PET-MAD-S 1.6 (machine-learned potential) run on MgK2ZnH5F in I4mm finished: K_0 = 41 GPa
PET-OMat-S (machine-learned potential) run on WTiC2 in Amm2 finished: K_0 = 276 GPa
WC run on Ca2AuGa in Fm-3m finished: K_0 = 49 GPa
DFT-PBEsol run on W5Ru3 in P-4m2 finished: K_0 = 325 GPa